Simulation summary

clean Si(100)-p(2×2) surface with asymmetric dimers, Cl atom (bonded to Si of the surface) of the adsorbed product of the step HfCl4 → HfCl3* + Cl*, θ = 0.85 nm⁻²
functional: r2SCAN on r2SCAN+rVV10 geometries
remark: the product may have lower forms
Q_Bader of Cl (ground state): -0.76 e
Cl Bader charge (core-hole state, incl. hole charge): -0.03 e
gain in QTAIM electron population of the adsorbate due to the core hole (exaggerates the charge transfer): 0.19

pristine Co(0001), Cl atom (in Cl3Hf; bonded to Hf, and to Co of the surface) of the adsorbed product of the step HfCl4 → HfCl3* + Cl*, θ = 1.19 nm⁻²
functional: r2SCAN on r2SCAN+rVV10 geometries
remark: the product may have lower forms
Q_Bader of Cl (ground state): -0.62 e
Cl Bader charge (core-hole state, incl. hole charge): -0.01 e
gain in QTAIM electron population of the adsorbate due to the core hole (exaggerates the charge transfer): 0.61

amorphous Al2O3 with 7.2 OH per nm², Cl atom (bonded to Si; accepting an H bond from O) of intact adsorbed SiHCl3, coverage 0.90 per nm²
functional: r2SCAN on r2SCAN+rVV10 geometries
remark: one small patch, and a learned potential made the glass; the surface is metastable, as it has a lower form; at best metastable, as a reacted form is lower; a bond of the surface opens
Q_Bader of Cl (ground state): -0.75 e
Cl Bader charge (core-hole state, incl. hole charge): 0.00 e
gain in QTAIM electron population of the adsorbate due to the core hole (exaggerates the charge transfer): 0.12

fluorinated monoclinic HfO2(-111), with 18.3 F per nm², Cl atom (bonded to Hf; one of 3 alike) of intact adsorbed HfCl4, coverage 0.76 per nm²
functional: r2SCAN on r2SCAN+rVV10 geometries
remark: the surface is metastable, as it has a lower form; partly dissociated, with a bond stretched by over 18%; a bond of the surface opens
Q_Bader of Cl (ground state): -0.56 e
Cl Bader charge (core-hole state, incl. hole charge): 0.12 e
gain in QTAIM electron population of the adsorbate due to the core hole (exaggerates the charge transfer): 0.11
range of initial-state Cl 2p3/2 core-level shifts among like atoms (max − min): 0.20 eV

pristine Mo(110), Cl atom (bonded to Hf, and to Mo of the surface; one of 3 alike) of intact adsorbed HfCl4, θ = 0.89 nm⁻²
functional: r2SCAN on r2SCAN+rVV10 geometries
Q_Bader of Cl (ground state): -0.68 e
Cl Bader charge (core-hole state, incl. hole charge): -0.07 e
gain in QTAIM electron population of the adsorbate due to the core hole (exaggerates the charge transfer): 0.63
range of initial-state Cl 2p3/2 core-level shifts among like atoms (max − min): 0.26 eV

pristine Cu(111), Cl atom (in Cl5Si2; bonded to Si; Cl-Si 2.07 Å) of reacted Si2Cl6 (split into Cl5Si2 (on Cu) and Cl (on Cu)), θ = 1.14 nm⁻²
functional: r2SCAN on r2SCAN+rVV10 geometries
remark: other products may be lower
Q_Bader of Cl (ground state): -0.73 e
Cl Bader charge (core-hole state, incl. hole charge): -0.07 e
gain in QTAIM electron population of the adsorbate due to the core hole (exaggerates the charge transfer): 0.54

bare Pd(111), Cl atom (in ClMoO2; bonded to Mo, and to Pd of the surface) of the adsorbed product of the step MoO2Cl2 → MoO2Cl* + Cl*, coverage 0.95 per nm²
functional: r2SCAN on r2SCAN+rVV10 geometries
remark: the product may have lower forms
Q_Bader of Cl (ground state): -0.48 e
Cl Bader charge (core-hole state, incl. hole charge): 0.02 e
gain in QTAIM electron population of the adsorbate due to the core hole (exaggerates the charge transfer): 0.65

β-Si3N4(0001) with 6.0 NH2 and 6.0 NH per nm², Cl atom (in Cl4H5HfN3Ta; bonded to Ta; Cl-Ta 2.42 Å; one of 3 alike) of the adsorbed product of the step Hf-N-H* + TaCl5 → Hf-N-TaCl4* + HCl (earlier: HfCl4 binds at N-H and loses Cl as HCl, then NH3 replaces the grafted group's Cl with NH2, releasing HCl (three times)), coverage 0.67 per nm²
functional: r2SCAN on r2SCAN+rVV10 geometries
remark: the product may have lower forms
Q_Bader of Cl (ground state): -0.65 e
Cl Bader charge (core-hole state, incl. hole charge): 0.04 e
gain in QTAIM electron population of the adsorbate due to the core hole (exaggerates the charge transfer): 0.13
range of initial-state Cl 2p3/2 core-level shifts among like atoms (max − min): 0.31 eV

(100)-oriented Si0.5Ge0.5 in the 2×1 dimer reconstruction with one chemisorbed H at every dimer atom, Cl atom (bonded to Hf; one of 4 alike) of intact adsorbed HfCl4, θ = 0.82 nm⁻²
functional: r2SCAN on r2SCAN+rVV10 geometries
remark: one random arrangement of the alloy
Q_Bader of Cl (ground state): -0.58 e
Cl Bader charge (core-hole state, incl. hole charge): 0.11 e
gain in QTAIM electron population of the adsorbate due to the core hole (exaggerates the charge transfer): 0.18
range of initial-state Cl 2p3/2 core-level shifts among like atoms (max − min): 0.17 eV

clean (110)-oriented GaAs surface, Cl atom (bonded to Ga of the surface) of reacted SiH2Cl2 (split into ClH2Si (on As) and Cl (on Ga)), θ = 0.74 nm⁻²
functional: r2SCAN on r2SCAN+rVV10 geometries
remark: other products may be lower
Q_Bader of Cl (ground state): -0.62 e
Cl Bader charge (core-hole state, incl. hole charge): 0.06 e
gain in QTAIM electron population of the adsorbate due to the core hole (exaggerates the charge transfer): 0.26

bare Ru(0001), Cl atom (in Cl3OW; bonded to W) of reacted WOCl4 (split into Cl3OW (on Ru) and Cl (on Ru)), coverage 0.99 per nm²
functional: r2SCAN on r2SCAN+rVV10 geometries
remark: other products may be lower
Q_Bader of Cl (ground state): -0.54 e
Cl Bader charge (core-hole state, incl. hole charge): 0.03 e
gain in QTAIM electron population of the adsorbate due to the core hole (exaggerates the charge transfer): 0.81

pristine Rh(111), Cl atom (bonded to Mo, and to Rh of the surface) of intact adsorbed MoO2Cl2, θ = 1.01 nm⁻²
functional: r2SCAN on r2SCAN+rVV10 geometries
remark: at best metastable, as a reacted form is lower
Q_Bader of Cl (ground state): -0.47 e
Cl Bader charge (core-hole state, incl. hole charge): -0.02 e
gain in QTAIM electron population of the adsorbate due to the core hole (exaggerates the charge transfer): 0.66

amorphous SiO2 with 4.1 OH groups/nm², Cl atom (in C3H7ClSi; bonded to Si; accepting an H bond from O) of the adsorbed product of the step O-H* + O-Si(nPr)Cl2* → (O)2Si(nPr)Cl* + HCl (earlier: Si(nPr)Cl3 binds at O-H and loses Cl as HCl), θ = 0.69 nm⁻²
functional: r2SCAN on r2SCAN+rVV10 geometries
remark: one small patch, and a learned potential made the glass; the surface is metastable, as it has a lower form; the product may have lower forms
Q_Bader of Cl (ground state): -0.76 e
Cl Bader charge (core-hole state, incl. hole charge): 0.03 e
gain in QTAIM electron population of the adsorbate due to the core hole (exaggerates the charge transfer): 0.13

clean (110)-oriented RuAl surface, Cl atom (bonded to Al and 2 Ru of the surface; one of 3 alike) of reacted SiMeCl3 (split into CH3Si (on Al and Ru) and 3 × Cl (on Al and Ru)), θ = 1.00 nm⁻²
functional: r2SCAN on r2SCAN+rVV10 geometries
remark: other products may be lower
Q_Bader of Cl (ground state): -0.64 e
Cl Bader charge (core-hole state, incl. hole charge): -0.12 e
gain in QTAIM electron population of the adsorbate due to the core hole (exaggerates the charge transfer): 0.58

NH2/H-terminated AlN(10-10) (one NH2 on each top-layer Al, one H on each top-layer N), Cl atom (in ClMoO2; bonded to Mo) of the adsorbed product of the step N-H* + MoO2Cl2 → N-MoO2Cl* + HCl, θ = 1.08 nm⁻²
functional: r2SCAN on r2SCAN+rVV10 geometries
remark: the product may have lower forms
Q_Bader of Cl (ground state): -0.62 e
Cl Bader charge (core-hole state, incl. hole charge): 0.06 e
gain in QTAIM electron population of the adsorbate due to the core hole (exaggerates the charge transfer): 0.26

pristine Ir(111), Cl atom (bonded to 3 Ir of the surface) of reacted Si2Cl6 (split into Cl2Si (on Ir), Cl3Si (on Ir) and Cl (on Ir)), θ = 0.98 nm⁻²
functional: r2SCAN on r2SCAN+rVV10 geometries
remark: other products may be lower
Q_Bader of Cl (ground state): -0.34 e
Cl Bader charge (core-hole state, incl. hole charge): 0.02 e
gain in QTAIM electron population of the adsorbate due to the core hole (exaggerates the charge transfer): 0.71